First-principles data

Crystal & System & Functional & Remark & Result \\
\hline
non-crystalline InGaZnO$_{4}$ formed by cooling at 3 kelvin per picosecond & Ga atom (bonded to 4 O; 3.42 Å from the defect) at an O vacancy holding one H (charge +1; as H on metal; the missing O was bonded to 2 In, 1 Ga and 1 Zn; nearest metals In at 2.1 Å, Zn at 2.2 Å, Ga at 2.2 Å, In at 2.8 Å and Ga at 3.3 Å) & LAK on r2SCAN geometries & such values missed their lab check; a learned potential made the glass; includes a lasting rearrangement of the glass & NQCC C_Q for Ga-71 11.7 MHz \\
H$_{2}$Se adsorbed on silanol-terminated α-cristobalite SiO$_{2}$(101), 4.9 single (non-geminal) silanols per nm² & molecularly adsorbed at 0.61 per nm² & r2SCAN+rVV10 & - & net charge of the adsorbed species by Bader partitioning 0.05 e; change in vacuum level on adsorption -0.02 eV \\
6-atom W cluster on bare WC(0001), ending in W & unreacted on the surface & PBEsol & the same calculation in r2SCAN+rVV10 missed its lab check; a larger cell may hold a lower, longer shape & energy of the heaped or upright form less the flat-lying form 1.10 eV \\
H-covered Si(001)-2×1 & reaction H* + H* → H2(g) (recombinative desorption; both atoms leave one Si atom) with both atoms from the first of two neighbouring top atoms that aren't dimerised (SiH-H and SiH-H), 2.36 nm² cell & transition-state theory on r2SCAN+rVV10 & this method missed its lab check on barriers & log10 of the rate constant in s⁻¹ at 400 °C -0.6; log10 of the rate constant in s⁻¹ at 600 °C 2.7; log10 of the rate constant in s⁻¹ at 800 °C 4.8; log10 of the rate constant in s⁻¹ at 1000 °C 6.2 \\
reaction Ru(Cp)* → Ru(cyclo[CCHCHCHCH])* + H* on Ru/Si-terminated CsCl-type RuSi(110) & - & harmonic transition-state theory on optB88-vdW//rev-vdW-DF2 & the same calculation in rev-vdW-DF2 missed its lab check on barriers & log10 k$_{f}$(200 °C) in s⁻¹ -3.4; log10 k$_{f}$(300 °C) in s⁻¹ -0.7; log10 k$_{f}$(400 °C) in s⁻¹ 1.2; log10(k$_{rev}$/s⁻¹) at 300 °C, per site at unit coverages 6.0 \\
pristine ($\bar{1}$11) facet of monoclinic-phase ZrO$_{2}$ & ordered monolayer of the alcohol C18H38O (R-OH → RO* + H*, R = octadecyl, H* on a surface anion) & BEEF-vdW on rev-vdW-DF2 geometries & not checked against measurements; a small difference, which magnifies errors; at one density or more, protons moved, so the layer isn't quite the equation's product & ΔE per added molecule (2.25 → 4.51 molecules/nm², ΔE < 0 favorable) -1.2 eV \\
fluorosilicate glass (SiOF) with 7% F (modelled as Si36F8O68) & one H2O molecule, at one cell's lowest site, centred 2.85 Å from the nearest atom of the undisturbed glass, closest contact H to F 1.93 Å, at rest & r2SCAN+rVV10 & the glass is a bond-switching model & harmonic wavenumber ν̃ of the highest-frequency guest mode in a rigid glass matrix 3840 cm⁻¹; guest harm. vib. freq. (2nd highest, glass fixed) 3740 cm⁻¹; 3rd highest harmonic frequency from the guest-only partial Hessian 1620 cm⁻¹; 4th largest harmonic wavenumber of the guest species with the host immobilized 380 cm⁻¹; 5th largest harmonic wavenumber of the guest species with the host immobilized 350 cm⁻¹; 6th largest harmonic wavenumber of the guest species with the host immobilized 280 cm⁻¹ \\
gaseous ZnMe(dmae) & name: (2-dimethylaminoethoxo)(methyl)zinc & B2GP-PLYP-D3(BJ)//ωB97X-D3(BJ) & not checked against measurements & vertical ionisation energy (VIE) 8.81 eV; IP_ad (cation rearranges during geometry optimization) 7.67 eV \\
cubic Y$_{2}$O$_{3}$ & N on the O site, charge 0, spin 1/2, about C1 symmetry, nucleus: Y with 5 O at 2.26 to 2.32 Å and 1 N at 2.29 Å, 2.29 Å from the atom with the most spin & r2SCAN on HSE06 geometries & the isotropic part lacks core polarization & isotropic hyperfine constant a of yttrium-89 9.03 MHz; ⁸⁹Y uniaxial hyperfine constant (A∥ − a$_{iso}$)/2 -0.17 MHz \\
amorphous HfO2 with 6.7 OH per nm² & reaction O-H* + Hf(NMe2)4 → O-Hf(NMe2)3* + HNMe2 (Hf(NMe2)4 = tetrakis(dimethylamido)hafnium) at a full inhibitor layer of trimethoxy(phenyl)silane (bound by SiPh(OMe)3 + H* → SiC8H11O2* + CH4O; 2.5 per nm²), 1.19 nm² cell, gas at 10 Pa & transition-state theory on optB88-vdW//r2SCAN+rVV10 & not checked against measurements; from a constrained structure, not a true saddle; one patch of a glass that a learned potential made; the final products' energy is unknown; with estimated vibrations & log10 of the net turnover frequency in s⁻¹ at 150 °C, neglecting competing reactions -46.8; log10 of the net turnover frequency in s⁻¹ at 250 °C, neglecting competing reactions -38.9; log10 of the net turnover frequency in s⁻¹ at 350 °C, neglecting competing reactions -33.5 \\
bare Pt(111) & ordered monolayer of the thiol C4H10S (R-SH → RS* + ½ H2, R = butyl), 3.75 molecules per nm², 1 per cell & rev-vdW-DF2 & this kind of calculation missed its lab check & monolayer thickness d between the uppermost atoms of the uncoated substrate and of the molecules, neglecting H 5.3 angstrom \\
gaseous O3 & name: ozone & PBE0-D3(BJ)//ωB97X-D3(BJ) & - & vertical ionisation energy (VIE) 12.66 eV \\